## monoclinic ordered Al₁.₅In₀.₅SiS [C2, no. 5]
AFQMC results
cohesive energy of the solid: 4.024 eV per atom

## triclinic ordered Cs₀.₅K₀.₅HO [P1, no. 1]
AFQMC results
cohesive energy of the solid: 3.401 eV per atom

## SrAs2SeS3 [P1]
AFQMC results
cohesive energy of the solid: 3.503 eV per atom

## triclinic SeS₃ [P1, no. 1]
AFQMC results
cohesive energy of the solid: 2.827 eV per atom

## tetragonal potassium silver oxide (KAgO) [P4/nmm, no. 129]
AFQMC results
cohesive energy of the solid: 2.700 eV per atom

## monoclinic KH₂N [P2₁/m, no. 11]
AFQMC results
cohesive energy of the solid: 3.014 eV per atom

## rhombohedral AsP₃ [R3, no. 146]
AFQMC results
cohesive energy of the solid: 3.246 eV per atom

## orthorhombic CdHOF [Pmn2₁, no. 31]
AFQMC results
cohesive energy of the solid: 3.441 eV per atom

## rhombohedral CsIO₃ [R3m, no. 160]
AFQMC results
cohesive energy of the solid: 3.113 eV per atom

## zinc blende BeS [F4̄3m, no. 216]
AFQMC results
cohesive energy of the solid: 4.574 eV per atom
measured: cohesive energy 824 kJ/mol (heats of formation)

## Al3GaO4 [P1]
AFQMC results
cohesive energy of the solid: 5.531 eV per atom

## cubic sodium strontium aluminum hydride (NaSrAlH₆) [F4̄3m, no. 216]
AFQMC results
cohesive energy of the solid: 2.656 eV per atom

## orthorhombic lithium magnesium indium oxide (LiMgInO₃) [Imm2, no. 44]
AFQMC results
cohesive energy of the solid: 4.672 eV per atom

## cubic RbMgCl₃
AFQMC results
cohesive energy of the solid: 3.591 eV per atom

## rhombohedral ordered BaS₀.₅Te₀.₅ [R3̄m, no. 166]
AFQMC results
cohesive energy of the solid: 4.523 eV per atom

## monoclinic cesium aluminum telluride (CsAlTe₂) [C2/c, no. 15]
AFQMC results
cohesive energy of the solid: 3.274 eV per atom

## monoclinic Ba₂H₂Br₃Cl [Pm, no. 6]
AFQMC results
cohesive energy of the solid: 3.756 eV per atom

## trigonal silver aluminum oxide (AgAlO₂) [P3m1, no. 156]
AFQMC results
cohesive energy of the solid: 5.122 eV per atom

## KTlI2 [R3m]
AFQMC results
cohesive energy of the solid: 2.701 eV per atom

## tetragonal MgIn₂SiN₄ [I4̄2m, no. 121]
AFQMC results
cohesive energy of the solid: 4.547 eV per atom

## tetragonal Tl₂HSBr [P4mm, no. 99]
AFQMC results
cohesive energy of the solid: 2.827 eV per atom

## tetragonal rubidium potassium calcium hydride (RbKCaH₄) [I4mm, no. 107]
AFQMC results
cohesive energy of the solid: 2.247 eV per atom

## monoclinic Li₄SO₃H₄ [Pm, no. 6]
AFQMC results
cohesive energy of the solid: 3.724 eV per atom

## cubic Ca-Pb compound Ca₂Pb [Fm3̄m, no. 225]
AFQMC results
cohesive energy of the solid: 2.827 eV per atom

## monoclinic bismuth gallium oxide (BiGaO₃) [Cm, no. 8]
AFQMC results
cohesive energy of the solid: 4.454 eV per atom

## SrCa3O4 [Pm-3m]
AFQMC results
cohesive energy of the solid: 5.402 eV per atom

## cubic GeTe [Fm3̄m, no. 225]
AFQMC results
cohesive energy of the solid: 3.102 eV per atom
measured: GeTe (R3m): cohesive energy 589 kJ/mol, or 3.05 eV per atom (heats of formation)

## zinc blende MgTe
AFQMC results
cohesive energy of the solid: 3.049 eV per atom
measured: MgTe (phase not stated): cohesive energy 571 kJ/mol (heats of formation)

## cubic barium gold antimonide (Ba₂AuSb) [Fm3̄m, no. 225]
AFQMC results
cohesive energy of the solid: 3.583 eV per atom

## orthorhombic SnSi₅C₆ [Pmm2, no. 25]
AFQMC results
cohesive energy of the solid: 6.154 eV per atom

## monoclinic B₅N₂PAs₂ [Cm, no. 8]
AFQMC results
cohesive energy of the solid: 5.063 eV per atom

## monoclinic SiSH₂ [Cm, no. 8]
AFQMC results
cohesive energy of the solid: 3.159 eV per atom